Simulation summary

L21 TiCo2Al (110) surface, 8.1 Å thick
functional: WC
DOS near EF (about ±0.2 eV): 0.799 states/eV per atom
largest atomic spin magnetic moment: 0.000 Bohr magnetons

Zr2VTe6 (No. 12)
functional: HSE06+D3(BJ)
DOS near EF (about ±0.2 eV): 0.217 states/eV per atom
spin polarisation in the vicinity of the Fermi level: 11.50 %
largest atomic spin magnetic moment: 2.047 Bohr magnetons

Mg2IrSi2 (No. 127)
functional: r2SCAN+SOC
DOS near EF (about ±0.2 eV): 0.139 states/eV per atom

Co3Pt2Ni4, (100) film, film thickness ~11 Å, plane indexed on the ordered lattice, Cu replacing the outermost Ni atoms
functional: PBEsol
DOS near EF (about ±0.2 eV): 1.224 states/eV per atom
spin polarisation in the vicinity of the Fermi level: -67.75 %
largest atomic spin magnetic moment: 1.996 Bohr magnetons

LaAu2ZnAl2 (No. 164)
functional: PBEsol
DOS near EF (about ±0.2 eV): 0.529 states/eV per atom
Hill-averaged shear modulus GH: 31.03 GPa
Young's modulus E in the Hill approximation: 84.10 GPa
elastic modulus C11: 170.3 GPa
elastic modulus C12: 102.4 GPa
elastic modulus C13: 58.30 GPa

Ca3Ga2Ge2 (010) surface (No. 71), 4.4 Å thick
functional: LDA
DOS near EF (about ±0.2 eV): 0.896 states/eV per atom

Ta2WMo2 (010) surface (No. 42), 4.6 Å thick
functional: HSE06
DOS near EF (about ±0.2 eV): 0.885 states/eV per atom

IrZn2Ge (0001) surface (No. 194), 4.1 Å thick
functional: HSE06
DOS near EF (about ±0.2 eV): 0.166 states/eV per atom

Cs2TaBr2I4 (110) surface (No. 12), 19.3 Å thick
functional: r2SCAN
DOS near EF (about ±0.2 eV): 0.944 states/eV per atom

Hf2Ta2CN3 (11-20) surface (No. 164), 4.6 Å thick
functional: PBEsol
DOS near EF (about ±0.2 eV): 0.685 states/eV per atom

W4Ir5Zn (No. 123)
functional: BEEF-vdW
DOS near EF (about ±0.2 eV): 0.433 states/eV per atom

PtPd4 (110) surface (No. 87), 8.7 Å thick
functional: HSE06
DOS near EF (about ±0.2 eV): 0.988 states/eV per atom

SrAl2H2, (11-20) film, ~14 Å thick
functional: v2-sregTM
DOS near EF (about ±0.2 eV): 0.278 states/eV per atom

ScCoGe (P-62m), (10-10) surface, 5.5 Å film
functional: PBEsol
DOS near EF (about ±0.2 eV): 0.956 states/eV per atom
spin polarisation in the vicinity of the Fermi level: -12.93 %
largest atomic spin magnetic moment: 0.749 Bohr magnetons

Pt (platinum), (311) facet, 7.1 Å thick
functional: r2SCAN+SOC
DOS near EF (about ±0.2 eV): 1.460 states/eV per atom

Sc3Se2S2 (110) surface (No. 12), 7.0 Å thick
functional: r2SCAN
DOS near EF (about ±0.2 eV): 0.348 states/eV per atom

BaCaZn (110) surface (No. 129), 8.1 Å thick
functional: BEEF-vdW
DOS near EF (about ±0.2 eV): 1.072 states/eV per atom

Ti2In2N (11-20) surface (No. 166), 7.8 Å thick
functional: HSE06
DOS near EF (about ±0.2 eV): 0.485 states/eV per atom

Zr2CoGe (100) surface (No. 11), 10.1 Å thick
functional: PBEsol
DOS near EF (about ±0.2 eV): 0.832 states/eV per atom

Ca4Zn3Sn (10-10) surface (No. 166), 7.5 Å thick
functional: r2SCAN
DOS near EF (about ±0.2 eV): 0.672 states/eV per atom

Sc3Au2CuZn3 (No. 189)
functional: SCAN+rVV10
DOS near EF (about ±0.2 eV): 0.579 states/eV per atom

IrPtGe4 (110) surface (No. 141), 6.3 Å thick
functional: HSE06
DOS near EF (about ±0.2 eV): 0.451 states/eV per atom

SrMgZn2Ge2, (11-20) film, film thickness ~9 Å, plane indexed on the ordered lattice, Ag replacing the outermost Zn atoms
functional: LDA
DOS near EF (about ±0.2 eV): 0.436 states/eV per atom

Ni3GeSe4 (No. 121)
functional: SG4
DOS near EF (about ±0.2 eV): 0.735 states/eV per atom